## Sc2HfFe (Cmcm)
r²SCAN results
distance between the nearest hafnium and iron atoms: 2.56 Å
distance between the nearest scandium and iron atoms: 2.71 Å

## Pd₃TiMg₂ (Cmmm)
r²SCAN results
distance between the nearest titanium and palladium atoms: 2.67 Å
distance between the nearest magnesium and palladium atoms: 2.72 Å

## Mg2Co2In (P4/mbm)
r²SCAN results
shortest Co–Co bond length: 2.20 Å
distance between the nearest cobalt and indium atoms: 2.54 Å
distance between the nearest magnesium and cobalt atoms: 2.78 Å

## Pd₉Ni₂Mn (P4/mmm)
r²SCAN results
distance between the nearest nickel and palladium atoms: 2.69 Å
shortest Pd–Pd bond length: 2.71 Å
distance between the nearest manganese and palladium atoms: 2.72 Å

## DyI₂Cl (C2/m)
r2SCAN+rVV10 results
distance between the nearest dysprosium and chlorine atoms: 2.64 Å
distance between the nearest dysprosium and iodine atoms: 3.01 Å

## MgZrPt2Zn2 (P-3m1)
r²SCAN results
distance between the nearest platinum and zinc atoms: 2.52 Å
distance between the nearest magnesium and zinc atoms: 2.85 Å
distance between the nearest zirconium and platinum atoms: 2.93 Å

## Au₂BaAs₂ (C2/m)
r²SCAN results
shortest As–As bond length: 2.61 Å
distance between the nearest gold and arsenic atoms: 2.70 Å
distance between the nearest barium and gold atoms: 3.39 Å

## V₃MgY₄O₁₂ (P1̄)
r2SCAN+U results
distance between the nearest vanadium and oxygen atoms: 1.87 Å
distance between the nearest magnesium and oxygen atoms: 2.02 Å
distance between the nearest yttrium and oxygen atoms: 2.21 Å

## AlLiFr₂As₂ (Ibam)
r2SCAN+rVV10 results
distance between the nearest aluminum and arsenic atoms: 2.52 Å
distance between the nearest lithium and arsenic atoms: 2.75 Å
distance between the nearest francium and arsenic atoms: 3.61 Å

## CeCoGe (P4/nmm)
r²SCAN results
distance between the nearest cobalt and germanium atoms: 2.45 Å
distance between the nearest cerium and cobalt atoms: 2.92 Å

## Nb₂TiS₆ (C2/m)
r2SCAN+rVV10 results
distance between the nearest titanium and sulfur atoms: 2.43 Å
distance between the nearest niobium and sulfur atoms: 2.46 Å

## Na2CO3 (P63/mmc)
r²SCAN results
distance between the nearest carbon and oxygen atoms: 1.29 Å
distance between the nearest sodium and oxygen atoms: 2.31 Å